Calculated properties

We ran r2SCAN meta-GGA on dissolved Sn in TiSi2 (Fddd) (rich limits set by the pure elements or spontaneous vacancies, ignoring other compounds) (remark: this method missed its lab check) and found that its Ti-rich equilibrium activation enthalpy of diffusion via V_Si, with its most stable site as the zero of energy is 2.11 eV and its activation energy for Si-vacancy-mediated diffusion at equilibrium under Si-rich conditions, referenced to the most stable site is 2.91 eV. When Zn impurity in Si₂Ta (P6₂22, #180) (rich limits set by the pure elements or spontaneous vacancies, ignoring other compounds) is calculated with optB86b-vdW on r2SCAN geometries (remark: the same calculation in r2SCAN missed its lab check), the Ta-rich equilibrium activation enthalpy of diffusion via V_Si, with its most stable site as the zero of energy is 2.08 eV and the activation energy for Si-vacancy-mediated diffusion at equilibrium under Si-rich conditions, referenced to the most stable site is 2.76 eV. When Co impurity in NiSi (Pnma, #62) (rich limits set by the pure elements or spontaneous vacancies, ignoring other compounds) is calculated with r2SCAN meta-GGA (remark: this method missed its lab check; this route is in doubt), the Ni-rich equilibrium activation enthalpy of diffusion via V_Si, with its most stable site as the zero of energy is 2.41 eV and the activation energy for Si-vacancy-mediated diffusion at equilibrium under Si-rich conditions, referenced to the most stable site is 5.25 eV. When Mg impurity in CoSi₂ (Fm3̄m, #225) (rich limits set by the pure elements or spontaneous vacancies, ignoring other compounds) is calculated with PBEsol on r2SCAN geometries (remark: the same calculation in r2SCAN missed its lab check; this route is in doubt), the Co-rich equilibrium activation enthalpy of diffusion via V_Si, with its most stable site as the zero of energy is 3.17 eV and the activation energy for Si-vacancy-mediated diffusion at equilibrium under Si-rich conditions, referenced to the most stable site is 4.34 eV. We ran RPBE on r2SCAN geometries on Al impurity in Si₂W (I4/mmm, #139) (rich limits set by the pure elements or spontaneous vacancies, ignoring other compounds) (remark: the same calculation in r2SCAN missed its lab check; may not be converged with the cell's size; this route is in doubt) and found that its W-rich equilibrium activation enthalpy of diffusion via V_Si, with its most stable site as the zero of energy is 2.10 eV and its activation energy for Si-vacancy-mediated diffusion at equilibrium under Si-rich conditions, referenced to the most stable site is 2.56 eV.